When La2ThSe5 in Pnma is calculated with r2SCAN+rVV10, the Se 4p electron count per atom (filled states) is 4.6 and the barycentre of the filled part of the Se 4p band referenced to the valence band edge E_v is -2.14 eV.
We ran r²SCAN on LaAu2GaAl4 in P4/nmm and found that its Ga 4s electron count per atom (filled states) is 1.1, its gallium 4s band centre (filled states only, Fermi level at zero) is -6.74 eV, its Ga 4p electron count per atom (filled states) is 2.5, its gallium 4p band centre (filled states only, Fermi level at zero) is -2.70 eV, its Al 3p electron count per atom (filled states) is 2.2 and its aluminum 3p band centre (filled states only, Fermi level at zero) is -3.71 eV.
We ran r2SCAN+rVV10 on La4NSe2Te in Cmcm, #63 and found that its La 5d electron count per atom (filled states) is 1.8, its lanthanum 5d band centre (filled states only, Fermi level at zero) is -2.81 eV, its La 4f electron count per atom (filled states) is 0.2, its lanthanum 4f band centre (filled states only, Fermi level at zero) is -2.57 eV, its N 2p electron count per atom (filled states) is 3.8 and its nitrogen 2p band centre (filled states only, Fermi level at zero) is -3.00 eV.
We ran r2SCAN+rVV10 on BiBr6Dy in C2, #5 and found that its Dy 5d electron count per atom (filled states) is 1.7, its Bi 6s electron count per atom (filled states) is 2.0, its barycentre of the filled part of the Bi 6s band referenced to the valence band edge E_v is -9.19 eV, its Bi 6p electron count per atom (filled states) is 2.0, its Br 4p electron count per atom (filled states) is 5.3 and its barycentre of the filled part of the Br 4p band referenced to the valence band edge E_v is -1.46 eV.
We ran r²SCAN on NiRhS4V in Imma, #74 and found that its Ni 3d electron count per atom (filled states) is 8.6, its nickel 3d band centre (filled states only, Fermi level at zero) is -2.10 eV, its Rh 4d electron count per atom (filled states) is 7.8, its rhodium 4d band centre (filled states only, Fermi level at zero) is -2.81 eV, its V 3d electron count per atom (filled states) is 3.7 and its vanadium 3d band centre (filled states only, Fermi level at zero) is -2.10 eV.
We ran r²SCAN on copper indium sulfide in R3m, #160 and found that its Cu 3d electron count per atom (filled states) is 9.7, its copper 3d band centre (filled states only, Fermi level at zero) is -2.21 eV, its In 5s electron count per atom (filled states) is 1.0, its indium 5s band centre (filled states only, Fermi level at zero) is -7.86 eV, its In 5p electron count per atom (filled states) is 1.5 and its S 3p electron count per atom (filled states) is 4.7.
When FeNi3 in Pnma, #62 is calculated with r²SCAN, the Fe 3d electron count per atom (filled states) is 6.6, the iron 3d band centre (filled states only, Fermi level at zero) is -3.36 eV, the Ni 3d electron count per atom (filled states) is 8.8 and the nickel 3d band centre (filled states only, Fermi level at zero) is -2.37 eV.
When ScPt5 in Cmmm is calculated with r²SCAN, the Sc 3d electron count per atom (filled states) is 1.8, the scandium 3d band centre (filled states only, Fermi level at zero) is -3.27 eV, the Pt 5d electron count per atom (filled states) is 9.0 and the platinum 5d band centre (filled states only, Fermi level at zero) is -3.39 eV.
We ran r2SCAN+rVV10 on Br12PbSr5 in C2/m, #12 and found that its Pb 6s electron count per atom (filled states) is 2.0, its barycentre of the filled part of the Pb 6s band referenced to the valence band edge E_v is -6.21 eV, its Pb 6p electron count per atom (filled states) is 1.4, its Br 4p electron count per atom (filled states) is 5.7 and its barycentre of the filled part of the Br 4p band referenced to the valence band edge E_v is -1.46 eV.
We ran r²SCAN on Li2La3CmSb2O12 in P1, #1 and found that its La 5d electron count per atom (filled states) is 1.1, its barycentre of the filled part of the La 5d band referenced to the valence band edge E_v is -2.61 eV, its La 4f electron count per atom (filled states) is 0.2, its barycentre of the filled part of the La 4f band referenced to the valence band edge E_v is -1.76 eV, its Cm 6d electron count per atom (filled states) is 1.1 and its center of gravity of occupied Cm 6d states relative to the valence band edge E_v is -2.65 eV.
We ran r²SCAN on EuKO4P in Pnma, #62 and found that its P 3p electron count per atom (filled states) is 1.1, its barycentre of the filled part of the P 3p band referenced to the valence band edge E_v is -9.18 eV, its O 2p electron count per atom (filled states) is 5.0 and its barycentre of the filled part of the O 2p band referenced to the valence band edge E_v is -6.83 eV.
When CuInY2 in Fm-3m, #225 is calculated with r²SCAN, the Y 4d electron count per atom (filled states) is 2.1, the yttrium 4d band centre (filled states only, Fermi level at zero) is -2.01 eV, the Cu 3d electron count per atom (filled states) is 9.7, the copper 3d band centre (filled states only, Fermi level at zero) is -2.86 eV, the In 5s electron count per atom (filled states) is 1.2 and the indium 5s band centre (filled states only, Fermi level at zero) is -5.99 eV.